Relaxed structures from a DFT study of an N vacancy near the interface of Si3N4 on the polar faces of GaN

They can include metastable forms and reference structures, such as a clean host or a free molecule. Learned potentials proposed many of the starting structures, and made any amorphous part.

A periodic cell (Ga75H21N145Si50, charge -1), relaxed in HSE06:
291
Lattice="11.4786 0 0 -0.4415 11.4701 0 -0.2932 -0.2245 23.9293" pbc="T T T"
H 7.263 10.233 0.035
N 10.166 1.142 0.491
N 0.009 6.557 0.644
N 6.141 4.949 0.654
N 6.998 1.914 0.843
N 9.223 4.341 0.752
N 10.526 9.565 0.823
N 4.288 11.036 0.766
N 1.677 0.364 0.899
N 3.822 2.642 0.87
N 0.76 3.471 0.928
N 3.038 5.714 0.902
N 5.25 8.033 0.89
N 2.152 8.794 0.853
N 8.298 7.305 0.958
N 7.404 10.344 1.026
Ga 8.741 2.442 1.263
Ga 5.701 3.176 1.323
Ga 4.777 6.177 1.345
Ga 9.217 10.903 1.347
Ga 6.517 0.223 1.438
Ga 0.392 1.595 1.423
Ga 7.811 5.493 1.423
Ga 1.78 6.971 1.4
Ga 10.114 7.776 1.4
Ga 0.828 10.115 1.413
Ga 3.371 0.845 1.471
Ga 2.585 4.018 1.493
Ga 10.96 4.805 1.488
Ga 3.908 9.286 1.487
Ga 6.982 8.554 1.565
N 8.796 2.461 3.29
N 5.648 3.231 3.34
N 9.209 10.892 3.324
N 6.522 0.152 3.403
N 3.468 0.903 3.424
N 0.347 1.689 3.388
N 2.565 3.958 3.435
N 10.968 4.786 3.398
N 7.868 5.506 3.372
N 4.811 6.276 3.361
N 1.686 7.048 3.381
N 10.096 7.803 3.353
N 3.9 9.324 3.412
N 0.803 10.075 3.389
N 6.991 8.571 3.473
Ga 6.996 1.966 3.928
Ga 1.68 0.404 4.003
Ga 10.076 1.194 4.013
Ga 3.911 2.697 4.017
Ga 0.803 3.463 4.024
Ga 9.195 4.229 3.988
Ga 6.094 4.99 4
Ga 3.031 5.766 3.973
Ga -0.056 6.561 4.041
Ga 8.333 7.285 4.017
Ga 5.216 8.034 4.045
Ga 2.118 8.821 4.031
Ga 10.518 9.605 3.995
Ga 7.44 10.386 4.009
Ga 4.339 11.115 4.057
N 6.995 1.966 5.92
N 9.203 4.252 5.945
N 3.016 5.779 5.948
N 1.681 0.431 5.976
N 10.08 1.199 5.975
N 3.898 2.719 5.977
N 0.804 3.485 5.976
N 6.105 5.009 5.955
N -0.073 6.559 5.984
N 8.331 7.318 5.963
N 5.216 8.069 5.987
N 2.123 8.85 5.98
N 10.517 9.624 5.952
N 7.443 10.39 5.964
N 4.335 11.134 6.003
Ga 6.551 0.193 6.589
Ga 3.442 0.947 6.617
Ga 0.37 1.708 6.627
Ga 8.746 2.472 6.582
Ga 5.666 3.223 6.584
Ga 2.575 4 6.599
Ga 10.97 4.763 6.595
Ga 7.87 5.529 6.562
Ga 4.776 6.273 6.592
Ga 1.709 7.058 6.593
Ga 10.09 7.853 6.6
Ga 6.992 8.601 6.569
Ga 3.889 9.348 6.607
Ga 0.799 10.126 6.62
Ga 9.202 10.888 6.613
N 8.745 2.493 8.538
N 5.655 3.233 8.542
N 10.983 4.782 8.548
N 7.867 5.559 8.502
N 4.777 6.278 8.543
N 1.708 7.076 8.536
N 10.098 7.896 8.548
N 6.988 8.622 8.517
N 3.885 9.351 8.548
N 6.539 0.195 8.555
N 3.438 0.966 8.573
N 0.377 1.727 8.596
N 2.57 4.012 8.562
N 0.803 10.141 8.588
N 9.202 10.904 8.573
Ga 9.195 4.297 9.123
Ga -0.067 6.595 9.132
Ga 8.326 7.348 9.113
Ga 5.227 8.071 9.125
Ga 10.075 1.226 9.186
Ga 6.98 1.981 9.185
Ga 3.888 2.749 9.223
Ga 0.827 3.512 9.243
Ga 6.116 5.011 9.155
Ga 3.004 5.792 9.201
Ga 2.122 8.852 9.202
Ga 7.429 10.397 9.179
Ga 4.31 11.141 9.163
Ga 1.695 0.442 9.263
Ga 10.531 9.672 9.276
N 9.191 4.353 11.046
N -0.078 6.643 11.05
N 8.342 7.385 11.027
N 10.054 1.258 11.123
N 6.13 4.994 11.109
N 5.242 8.046 11.059
N 4.269 11.108 11.098
N 1.699 0.447 11.226
N 6.979 1.985 11.154
N 3.885 2.774 11.184
N 0.825 3.545 11.244
N 2.992 5.812 11.15
N 2.13 8.842 11.152
N 7.414 10.413 11.15
N 10.532 9.748 11.303
Ga 6.46 0.181 11.703
Ga 8.766 2.578 11.686
Ga 10.951 4.879 11.652
Ga 7.863 5.634 11.705
Ga 4.784 6.256 11.706
Ga 10.084 7.904 11.74
Ga 6.996 8.598 11.675
Ga 3.922 9.294 11.696
Ga 0.344 1.726 11.837
Ga 5.652 3.237 11.786
Ga 1.651 7.066 11.797
Ga 3.466 0.97 11.858
Ga 9.117 11.019 11.852
Ga 2.598 4.071 11.953
Ga 0.907 10.132 11.957
H 3.651 1.115 13.431
H 0.215 1.542 13.382
N 6.113 0.1 13.543
N 8.959 2.979 13.53
N 10.79 5.222 13.585
N 8.07 5.787 13.618
N 5.002 6.124 13.607
N 9.983 7.826 13.642
N 6.987 8.297 13.559
N 1.361 7.19 13.713
N 4.05 8.733 13.66
N 2.933 4.335 13.841
N 9.041 0.046 13.898
N 5.568 3.192 13.912
N 1.519 9.906 13.867
H -0.028 4.555 14.014
H 4.262 9.662 14.049
H 6.537 3.468 14.106
Si 9.15 4.597 14.066
Si 8.386 7.424 14.145
Si 5.489 7.648 14.136
Si -0.233 6.849 14.292
Si 4.529 4.703 14.423
Si 2.342 8.437 14.372
H 0.482 2.705 14.493
H 9.334 11.025 14.468
Si 5.657 1.422 14.605
Si 6.985 11.236 14.58
Si 8.867 1.754 14.698
N 0.548 3.466 15.171
Si 0.855 10.691 15.171
N 7.297 1.418 15.289
Si 2.161 3.994 15.323
N 1.521 0.886 15.494
N 10.637 10.716 15.628
N 9.183 4.339 15.729
N 5.69 7.694 15.838
N 4.694 0.599 15.89
N 10.112 1.871 15.899
N 3.353 2.853 15.92
N 8.444 7.84 15.856
N 6.649 10.22 15.875
N 2.769 8.21 16.016
N -0.425 6.748 16.053
Si 10.599 3.492 16.168
N 4.669 4.93 16.179
Si -0.094 0.846 16.299
Si 3.017 1.274 16.29
H 8.983 5.104 16.358
Si 7.031 8.621 16.414
N 1.925 5.312 16.464
Si 4.326 8.059 16.707
N 1.237 10.106 16.776
Si 5.351 10.968 16.841
Si 9.753 7.526 16.928
H 6.393 2.196 17.118
Si 4.489 3.438 17.095
Si 0.453 5.729 17.232
Si -0.402 10.194 17.236
Si 3.408 5.506 17.299
N 4.283 9.705 17.294
Si 2.558 9.383 17.403
N 11.01 4.183 17.64
N 5.652 2.416 17.787
N 2.562 1.454 17.931
H 6.692 6.074 17.914
N 10.337 8.865 17.903
N -0.152 0.298 17.987
N 3.9 6.972 17.999
N 6.901 0.145 18.139
N 9.307 6.401 18.139
N 7.073 8.807 18.122
N 3.456 4.13 18.328
H 2.046 0.7 18.361
H 8.697 1.966 18.668
N 0.591 6.613 18.735
Si 7.807 5.929 18.867
Si 7.425 10.374 18.859
Si 2.627 2.799 19.017
Si 9.893 3.813 19
Si 5.947 1.246 19.139
N 9.589 2.116 19.13
N 2.38 9.109 19.102
N 8.211 4.31 19.252
Si 10.387 0.631 19.442
Si 10.492 6.423 19.425
Si 3.396 7.708 19.482
N 9.047 10.605 19.474
Si 10.173 9.214 19.617
Si 6.482 8.185 19.685
N 4.953 -0.032 19.883
N 1.169 2.913 19.992
N 10.623 4.846 20.141
N 4.84 8.287 20.132
N 3.778 2.328 20.161
Si 1.608 6.467 20.273
N 7.444 6.914 20.27
N 6.713 9.819 20.312
N 6.455 2.233 20.439
N 9.912 7.722 20.37
N 2.139 0.306 20.465
Si 7.19 3.802 20.539
N 0.088 9.766 20.507
Si 1.802 10.058 20.456
N 5.726 4.698 20.65
Si 0.733 4.439 20.701
Si 3.755 0.747 20.778
Si 4.857 9.924 20.765
Si 4.967 3.23 20.872
Si 1.108 1.511 21.09
H -0.281 10.53 21.087
N 10.99 0.82 21.169
Si 8.664 7.363 21.503
H 0.392 8.081 21.541
N 3.16 9.891 21.617
N 0.734 7.137 21.713
Si 7.286 10.095 21.928
N 8.384 0.252 22.168
N 7.502 4.079 22.25
H 7.569 0.846 22.337
N 0.587 4.689 22.429
N 8.201 8.742 22.358
N 5.549 10.209 22.382
N 4.049 0.903 22.462
Si 9.817 1.164 22.547
N 4.481 3.56 22.489
N 9.492 6.004 22.456
N 1.645 2.212 22.582
N 10.134 2.901 22.597
Si 5.829 4.74 22.635
H 5.669 6.22 22.64
Si -0.247 6.142 22.778
Si 9.023 4.303 22.911
Si 4.032 10.798 22.941
Si 3.402 2.358 23.077
Si 0.343 3.207 23.149
H 10.145 9.318 23.735
H 5.015 7.864 23.803
H 1.901 8.561 23.762
H 7.971 7.227 23.878

A periodic cell (Ga150H42N291Si100, charge +3), relaxed in HSE06:
583
Lattice="11.0371 11.4701 0 -11.9201 11.4701 0 -0.2932 -0.2245 23.9293" pbc="T T T"
H -4.241 10.224 0.016
H 7.291 10.209 0.012
N -1.752 12.651 0.445
N 9.729 12.653 0.455
N -2.304 4.327 0.685
N 4.314 11.031 0.716
N -2.761 15.773 0.743
N -0.038 6.481 0.751
N -0.949 9.56 0.821
N -7.187 11.015 0.758
N 1.247 11.839 0.84
N -4.942 13.371 0.818
N 6.547 13.381 0.804
N 3.412 14.143 0.836
N -5.783 16.397 0.79
N 5.695 16.408 0.773
N 0.764 3.485 0.93
N 3.033 5.709 0.908
N -6.222 8.027 0.913
N 5.258 8.018 0.894
N 2.141 8.775 0.862
N -10.239 11.824 0.873
N -8.072 14.124 0.855
N 0.327 14.983 0.857
N 2.602 17.201 0.912
N -0.463 17.925 0.868
N 1.699 20.242 0.911
N -1.388 21.038 0.921
N -3.178 7.304 0.955
N -4.066 10.344 1.001
N 7.417 10.342 1.004
N -3.619 18.761 0.986
Ga -2.245 10.908 1.318
Ga -3.201 13.891 1.284
Ga 8.284 13.907 1.268
Ga 0.406 1.592 1.417
Ga 4.733 6.209 1.432
Ga 1.756 6.964 1.429
Ga -1.355 7.781 1.437
Ga 0.84 10.113 1.39
Ga 9.224 10.909 1.351
Ga 6.088 11.68 1.435
Ga 2.937 12.314 1.429
Ga -0.026 13.09 1.359
Ga -6.225 14.585 1.442
Ga 5.257 14.592 1.421
Ga 4.302 17.685 1.442
Ga 2.599 4.022 1.525
Ga -0.558 4.778 1.516
Ga -3.628 5.509 1.481
Ga -7.576 9.277 1.513
Ga 3.889 9.279 1.451
Ga -5.398 11.676 1.452
Ga -8.549 12.307 1.465
Ga 2.143 15.5 1.496
Ga -4.076 16.964 1.518
Ga 1.332 18.424 1.499
Ga -1.805 19.249 1.499
Ga 0.393 21.586 1.469
Ga -4.486 8.561 1.575
Ga 6.984 8.559 1.575
Ga -1.006 16.191 1.555
N -2.27 10.895 3.3
N 9.204 10.9 3.327
N -0.092 13.164 3.338
N -3.14 13.922 3.295
N 8.346 13.931 3.28
N 0.348 1.686 3.376
N -0.53 4.763 3.417
N -3.607 5.505 3.396
N 4.803 6.272 3.4
N 1.683 7.035 3.407
N -1.388 7.805 3.376
N -7.58 9.322 3.429
N 3.897 9.324 3.387
N 0.804 10.08 3.371
N -5.4 11.617 3.403
N 6.081 11.621 3.39
N -8.451 12.372 3.414
N 3.031 12.375 3.384
N -6.274 14.687 3.392
N 5.209 14.692 3.373
N 2.12 15.425 3.431
N -0.975 16.219 3.447
N -4.056 16.97 3.429
N 4.366 17.745 3.405
N 1.244 18.509 3.446
N -1.838 19.271 3.423
N 0.367 21.549 3.427
N 2.565 3.95 3.453
N -4.486 8.57 3.476
N 6.987 8.569 3.478
Ga 0.797 3.455 4.04
Ga -2.288 4.217 4.021
Ga 3.017 5.762 4.014
Ga -3.143 7.295 4.043
Ga 2.114 8.822 4.022
Ga -0.956 9.613 3.992
Ga -4.031 10.387 4.012
Ga 7.439 10.385 4.016
Ga 4.333 11.11 4.041
Ga -10.238 11.878 4.022
Ga 1.237 11.875 3.975
Ga -1.835 12.66 3.996
Ga 9.635 12.665 4.015
Ga -4.921 13.414 3.975
Ga 6.56 13.419 3.957
Ga 3.457 14.156 4.025
Ga 0.361 14.915 4.04
Ga -2.739 15.676 4.042
Ga -5.836 16.458 4.047
Ga 5.655 16.46 4.03
Ga 2.585 17.223 4.022
Ga -1.405 21.085 4.024
Ga -0.064 6.551 4.052
Ga -6.258 8.045 4.071
Ga 5.207 8.048 4.057
Ga -7.142 11.113 4.069
Ga -8.022 14.154 4.054
Ga -0.511 18.01 4.074
Ga -3.601 18.761 4.067
Ga 1.678 20.292 4.068
N -4.929 13.428 5.944
N 6.554 13.43 5.928
N 0.801 3.481 5.987
N -2.281 4.249 5.964
N 3.013 5.774 5.976
N -0.079 6.554 5.995
N -3.152 7.319 5.978
N -6.263 8.071 6.002
N 5.207 8.068 5.995
N 2.12 8.848 5.977
N -0.963 9.624 5.95
N -4.038 10.389 5.963
N 7.436 10.387 5.967
N -7.146 11.133 6.01
N 4.33 11.13 5.99
N -10.239 11.904 5.985
N 1.237 11.901 5.953
N -1.84 12.667 5.961
N 9.639 12.671 5.974
N -8.027 14.183 6
N 3.453 14.184 5.974
N 0.361 14.946 5.983
N -2.73 15.713 5.98
N -5.825 16.476 5.986
N 5.664 16.479 5.969
N 2.575 17.243 5.975
N -0.524 18.021 6.01
N -3.605 18.787 5.999
N 1.681 20.321 6.005
N -1.407 21.097 5.973
Ga 0.369 1.705 6.636
Ga 2.57 3.996 6.618
Ga -0.51 4.762 6.605
Ga -3.61 5.532 6.576
Ga 4.77 6.278 6.614
Ga 1.702 7.06 6.598
Ga -1.389 7.854 6.604
Ga -4.488 8.604 6.581
Ga 6.977 8.603 6.586
Ga -7.59 9.348 6.623
Ga 3.881 9.346 6.607
Ga 0.799 10.128 6.609
Ga -2.278 10.888 6.608
Ga 9.195 10.89 6.617
Ga -5.373 11.652 6.604
Ga 6.102 11.656 6.589
Ga -8.481 12.409 6.635
Ga 2.993 12.41 6.602
Ga -0.073 13.168 6.621
Ga -3.174 13.927 6.598
Ga 8.305 13.938 6.59
Ga -6.258 14.687 6.607
Ga 5.221 14.69 6.583
Ga 2.13 15.462 6.606
Ga -0.955 16.224 6.607
Ga -4.06 16.996 6.59
Ga 4.336 17.747 6.606
Ga 1.261 18.527 6.604
Ga -1.838 19.324 6.615
Ga 0.357 21.6 6.634
N -2.735 2.495 8.539
N -3.615 5.564 8.511
N 1.707 7.077 8.547
N -4.495 8.623 8.525
N 6.966 8.622 8.533
N -3.181 13.954 8.548
N 5.21 14.707 8.535
N -4.066 17.027 8.526
N 1.262 18.55 8.54
N 0.377 1.721 8.605
N 2.569 4.011 8.578
N -0.497 4.784 8.56
N -6.701 6.287 8.55
N 4.773 6.285 8.567
N -1.384 7.895 8.557
N 3.878 9.348 8.555
N -7.594 9.351 8.561
N -10.675 10.146 8.6
N 0.803 10.142 8.589
N -2.283 10.902 8.569
N 9.19 10.906 8.575
N -5.387 11.657 8.568
N 6.088 11.663 8.556
N -8.485 12.43 8.588
N 2.988 12.435 8.559
N -0.07 13.187 8.591
N -6.267 14.701 8.561
N 2.124 15.481 8.56
N -0.947 16.248 8.555
N -1.838 19.368 8.562
Ga -2.289 4.3 9.115
Ga -5.367 5.017 9.147
Ga -0.067 6.598 9.132
Ga -3.161 7.354 9.117
Ga -6.253 8.078 9.137
Ga 5.213 8.075 9.15
Ga 4.297 11.143 9.141
Ga -2.735 15.759 9.12
Ga -0.513 18.066 9.118
Ga -3.613 18.822 9.117
Ga -1.406 1.227 9.178
Ga 0.823 3.506 9.238
Ga 3.003 5.792 9.206
Ga -9.357 8.854 9.204
Ga 2.116 8.852 9.196
Ga -4.051 10.391 9.183
Ga 7.421 10.392 9.176
Ga -7.172 11.136 9.173
Ga -1.85 12.69 9.181
Ga -4.944 13.44 9.19
Ga 6.536 13.454 9.164
Ga -8.033 14.21 9.221
Ga 3.444 14.216 9.195
Ga 0.378 14.974 9.223
Ga -5.815 16.481 9.171
Ga 2.561 17.266 9.184
Ga -0.953 9.674 9.256
Ga -10.225 11.911 9.279
Ga 1.251 11.914 9.254
Ga -1.392 21.148 9.261
N -2.295 4.362 11.041
N -3.149 7.396 11.038
N -2.744 15.815 11.045
N -0.521 18.118 11.036
N -3.617 18.864 11.036
N -1.428 1.263 11.113
N -5.355 5.006 11.102
N -0.068 6.652 11.063
N -6.238 8.059 11.078
N 5.209 8.056 11.112
N -7.213 11.102 11.112
N 4.248 11.114 11.083
N -1.873 12.721 11.119
N 6.535 13.462 11.134
N -5.808 16.467 11.13
N 2.554 17.288 11.128
N 0.82 3.539 11.242
N 2.997 5.809 11.165
N -9.344 8.846 11.159
N 2.124 8.841 11.175
N -4.064 10.401 11.157
N 7.402 10.405 11.153
N 1.261 11.92 11.241
N -4.947 13.438 11.163
N -8.033 14.23 11.182
N 3.443 14.241 11.153
N 0.374 15.005 11.219
N -0.947 9.752 11.296
N -10.212 11.918 11.264
N -1.386 21.229 11.286
Ga -0.53 4.875 11.618
Ga 6.01 11.661 11.647
Ga -0.973 16.346 11.603
Ga -2.718 2.583 11.658
Ga -3.625 5.641 11.689
Ga -6.698 6.271 11.691
Ga 4.78 6.256 11.743
Ga -1.406 7.912 11.713
Ga -4.494 8.601 11.705
Ga 6.966 8.604 11.707
Ga -7.561 9.293 11.716
Ga 3.902 9.318 11.683
Ga -5.458 11.632 11.704
Ga -3.164 14.037 11.676
Ga 5.208 14.718 11.743
Ga -4.067 17.099 11.69
Ga -1.855 19.384 11.678
Ga 0.334 1.724 11.832
Ga 1.668 7.058 11.789
Ga -2.367 11.015 11.836
Ga 9.115 11.019 11.813
Ga 3.03 12.459 11.834
Ga -0.112 13.199 11.822
Ga -6.266 14.696 11.776
Ga 1.218 18.537 11.771
Ga 2.599 4.051 11.911
Ga 0.889 10.134 11.915
Ga -8.437 12.438 11.856
Ga 2.147 15.54 11.878
Ga -10.574 10.12 11.952
H 0.169 1.544 13.379
H 3.299 12.645 13.429
H -0.269 12.995 13.364
N -2.533 2.992 13.507
N -5.827 11.473 13.541
N 5.611 11.556 13.474
H -8.113 12.619 13.456
N -2.992 14.427 13.529
N -1.142 16.694 13.526
N -0.696 5.228 13.555
N -3.413 5.809 13.611
N -6.484 6.139 13.595
N -1.494 7.848 13.623
N -4.506 8.31 13.617
N 6.926 8.279 13.611
N -3.86 17.25 13.607
N -1.963 19.314 13.57
N 4.984 6.102 13.666
N -7.431 8.716 13.724
N 0.934 18.653 13.691
N 2.962 4.261 13.799
N 1.388 7.157 13.756
N 2.48 15.79 13.756
N 4.001 8.679 13.875
N -9.937 9.878 13.894
N 1.54 9.887 13.905
N -2.903 11.489 13.914
N 8.573 11.531 13.855
N -6.348 14.618 13.901
N 5.103 14.675 13.86
Si -2.343 4.607 14.029
H -0.03 4.564 13.971
H -0.479 16.038 13.962
Si -2.77 16.055 14.02
Si -3.087 7.436 14.141
H -7.221 9.659 14.082
H -5.374 14.861 14.109
H 6.072 14.934 14.073
Si -3.544 18.887 14.098
Si -0.248 6.846 14.228
Si -6.002 7.638 14.189
Si 5.462 7.605 14.242
H 4.232 9.642 14.161
Si -0.691 18.335 14.173
Si 4.068 16.171 14.341
H 0.43 2.704 14.393
Si 2.297 8.419 14.406
H 9.283 11.023 14.425
H -0.041 14.159 14.406
Si -7.369 16.102 14.396
Si 1.909 19.874 14.403
H -2.166 10.998 14.461
Si 6.941 11.273 14.479
Si 5.13 12.893 14.505
Si -4.519 11.186 14.59
Si -6.338 12.81 14.553
Si -3.107 13.197 14.687
Si 8.381 13.226 14.652
N 0.535 3.429 15.112
Si 0.877 10.759 15.139
N 0.067 14.902 15.1
Si 2.171 3.889 15.237
Si -10.61 10.691 15.16
N 6.792 12.904 15.202
Si 1.686 15.413 15.197
N -4.681 12.845 15.271
N -10.408 12.365 15.449
N 1.042 12.427 15.421
N -1.265 22.181 15.63
N -2.298 4.357 15.7
N -0.792 10.697 15.653
N -2.704 15.825 15.686
N 6.613 10.279 15.782
N 2.909 14.314 15.827
N -3.462 19.365 15.791
N -1.41 1.855 15.859
N -5.8 7.652 15.931
N -2.992 7.851 15.868
N -4.854 10.183 15.908
N -7.26 11.972 15.904
N 4.227 12.07 15.86
N -1.865 13.325 15.909
N -8.56 14.24 15.885
N -0.879 18.263 15.906
N -0.379 6.763 15.976
N 5.69 7.698 15.979
Si -0.907 3.461 16.088
N -8.706 8.159 16.105
Si -1.336 14.938 16.133
N 4.204 16.416 16.097
Si -0.104 0.865 16.234
Si 2.546 12.756 16.239
N -7.223 16.314 16.172
H -2.799 16.66 16.239
H -2.447 5.157 16.295
Si 7.08 8.73 16.322
Si -0.562 12.333 16.266
Si -8.917 12.669 16.281
N 1.44 16.759 16.308
N 1.955 5.25 16.357
Si -4.427 8.596 16.434
N 2.685 8.098 16.529
N 1.38 10.29 16.749
Si -7.157 8.008 16.831
N -10.185 10.176 16.794
Si 5.442 11.099 16.799
Si -2.115 19.087 16.808
Si -1.617 7.605 16.875
Si 4.396 8.073 16.946
Si -6.139 10.924 16.876
H 6.001 13.72 17.049
Si 4.061 14.907 16.972
H -4.667 16.687 17.038
Si -0.043 17.198 17.023
Si 0.447 5.641 17.051
H -5.534 13.554 17.058
Si -7.418 14.794 17.05
Si 2.89 16.888 17.148
Si 3.412 5.339 17.223
Si -0.798 21.731 17.244
N 4.399 9.783 17.335
Si -0.275 10.259 17.256
Si -8.916 9.381 17.435
N -7.185 9.649 17.444
Si 2.71 9.709 17.478
N -0.443 4.159 17.554
N -0.871 15.67 17.584
N -6.245 13.818 17.747
N 5.236 13.95 17.686
H -4.538 6.209 17.799
N -0.964 8.894 17.91
N -9.358 12.856 17.937
N 2.1 12.922 17.891
N -1.564 20.394 17.866
N -0.114 0.388 17.957
N 7.261 9.092 17.98
N -0.549 11.818 17.983
N -2.515 17.903 17.973
N -1.919 6.471 18.113
N -4.328 8.782 18.142
N 6.498 11.784 18.106
N 3.251 18.282 18.138
N 3.86 6.748 18.24
N -5.002 11.602 18.158
N 3.011 15.557 18.199
N 3.434 4.015 18.278
Si 2.18 7.554 18.326
H -9.923 12.114 18.323
H 1.468 12.227 18.262
Si -4.022 17.162 18.264
N 0.151 18.204 18.418
N 0.831 6.569 18.511
H -3.053 13.612 18.599
Si -3.436 6.075 18.771
Si 7.501 10.591 18.808
Si -1.564 3.891 18.898
Si -4.036 10.367 18.864
N 2.249 9.1 19.03
Si -9.327 14.197 19.003
Si 2.22 14.27 18.954
N -5.139 18.182 19.037
N -9.288 8.931 19.099
Si -5.952 12.716 19.14
Si 5.474 12.865 19.098
Si -1.801 15.366 19.078
Si 1.641 18.682 19.059
N -1.828 2.223 19.183
N -3.209 4.443 19.209
N -2.209 13.679 19.162
N -3.523 15.905 19.33
Si -1.397 18.014 19.292
Si -1.013 0.724 19.429
Si -0.714 6.567 19.392
Si 6.667 8.35 19.396
Si -1.491 12.149 19.444
N -2.412 10.639 19.466
N 9.102 10.733 19.453
H 8.253 13.615 19.516
Si 5.194 6.439 19.624
Si -1.244 9.286 19.623
Si -1.801 20.747 19.563
Si -4.887 8.136 19.71
N -6.92 11.419 19.916
N 4.616 11.464 19.865
Si 3.856 17.764 19.939
N 1.136 2.892 20.008
N -0.732 4.968 19.995
N 3.439 13.776 20.042
N 0.894 14.609 20.031
N 5.105 8.119 20.135
N -0.971 16.541 20.064
N -3.862 6.889 20.237
N -6.51 7.912 20.209
N 6.821 9.873 20.231
N -8.203 13.793 20.206
N -6.408 16.302 20.19
N 4.963 16.415 20.173
N -2.233 19.216 20.199
N -4.793 9.771 20.296
N 5.994 14.018 20.335
N 2.059 17.515 20.282
Si -4.381 4.135 20.41
N -1.409 7.768 20.35
N -5.524 13.909 20.355
Si -4.742 15.452 20.446
N 0.101 9.894 20.5
Si -9.702 9.985 20.467
Si 1.813 10.072 20.5
N -9.757 11.718 20.493
N 1.746 11.827 20.477
N -0.394 21.213 20.499
Si 4.924 9.828 20.731
Si 0.662 16.272 20.683
Si 0.45 4.211 20.831
Si -6.642 9.757 20.767
Si -8.135 12.185 20.788
Si 3.387 12.205 20.756
Si -7.015 14.793 20.783
Si 4.473 14.841 20.761
Si 1.152 1.46 21.149
H -0.246 10.68 21.062
N -0.869 12.396 21.145
Si 0.736 13.104 21.067
H -0.759 21.955 21.112
N -0.448 0.823 21.199
Si -2.667 7.378 21.491
N 3.258 9.936 21.528
N -8.296 9.813 21.58
Si -4.164 10.098 21.906
Si 7.375 10.145 21.877
Si -2.463 19.132 21.924
H 0.216 8.324 21.965
H -0.165 19.866 22.038
N -4.106 4.324 22.148
N -3.513 11.755 22.12
N 7.953 11.816 22.103
N 0.699 7.484 22.244
N -4.537 15.684 22.181
N -3.206 8.761 22.281
N 8.371 8.867 22.331
N 5.628 10.186 22.327
N 0.673 4.785 22.39
N -1.941 6.008 22.429
N -5.919 10.131 22.366
H -4.317 12.301 22.446
N 3.684 12.416 22.433
N -7.37 15.056 22.436
N 4.085 15.109 22.404
N 0.31 16.418 22.404
Si -1.634 1.209 22.54
N -1.293 3.001 22.494
N -7.843 12.349 22.465
H 7.146 12.338 22.454
Si -2.069 12.708 22.528
N 1.271 13.819 22.543
N -1.759 14.492 22.538
N -0.796 19.239 22.499
N 1.694 2.26 22.58
H 5.542 6.045 22.57
H -5.984 6.102 22.585
N -2.415 17.417 22.571
Si -2.509 4.39 22.862
Si -0.207 6.285 22.883
Si -7.412 10.768 22.943
Si 4.119 10.823 22.901
Si -2.963 15.8 22.91
Si -6.097 16.122 22.982
Si 5.36 16.176 22.966
Si -0.752 17.653 23.049
Si -8.461 13.825 23.069
Si 3.013 13.861 23.05
Si -0.036 14.856 23.069
Si 0.405 3.282 23.172
H -1.292 9.28 23.732
H -6.479 7.849 23.826
H 5.009 7.822 23.806
H 1.763 8.414 23.767
H 1.425 20.013 23.824
H -1.662 20.745 23.835
H -3.488 7.208 23.873
H -3.938 18.601 23.9
